α-quartz SiO₂(10-10) with 7.6 vicinal silanols per 100 Å², etch step (*O)SiF3 + HCl(g) → *OH + SiClF3(g) (HCl breaking the last Si-O back bond; once the site has reacted with 2 HF), supercell cross-section 1.31 nm²; r²SCAN+rVV10; vacuum-aligned HOMO level of the starting slab -8.33 eV; E_LUMO (slab, before reaction, vs. vacuum) -2.16 eV; highest occupied eigenvalue of the reacted slab, referenced to the vacuum level, with no gas-phase products present -8.50 eV; lowest unoccupied energy level of the slab relative to vacuum after the reaction step and removal of any gaseous product -2.14 eV
bare GaAs(110), etch step PF3(g) → F (on 1 Ga) + PF2 (on 1 As) (PF3 breaking its P-F bond), 1.35 nm² cell; r²SCAN+rVV10 (remark: its k-points omit Γ, so the gap may be too wide); vacuum-aligned HOMO level of the starting slab -5.54 eV; E_LUMO (slab, before reaction, vs. vacuum) -3.86 eV
dimerized Si(100)-(2×1) with one terminal Si-I bond per dimer atom, etch step (*Si)2(*SiI)SiI + H2O(g) → (*Si)2(*SiI)Si(OH) + HI(g) (H2O replacing I), supercell cross-section 1.18 nm²; r²SCAN+rVV10 (remark: includes the strain of a crowded layer; its k-points omit Γ, so the gap may be too wide); vacuum-aligned HOMO level of the starting slab -5.53 eV; E_LUMO (slab, before reaction, vs. vacuum) -4.13 eV; highest occupied eigenvalue of the reacted slab, referenced to the vacuum level, with no gas-phase products present -5.47 eV
clean anatase-TiO₂(101), reaction SiH2Cl2 → SiH2Cl* + Cl* (dissociative adsorption), slab area 1.16 nm² per cell; r²SCAN+rVV10; vacuum-referenced highest occupied level of the unreacted slab -7.85 eV; pre-reaction slab LUMO (vs. vacuum) -4.97 eV